Task: estimate the rev-vdW-DF2 result for the band of the bend of OH bonded to Si (mixed with the Si-O stretch of O bonded to Hf and Si; one mode per cell) at the reacting site after the step O-Hf(OMe)3* → O-HfH(OMe)2* + H2C=O (earlier: Hf(OMe)4 monomer binds at O-H and loses OMe as MeOH) on OH-terminated α-cristobalite SiO2(101) with 4.9 single Si-OH groups per nm² (1.6 nm² cell) (remark: such values missed their lab check in r2SCAN+rVV10; the product may have lower forms).
Answer: harm. freq. 1006 cm-1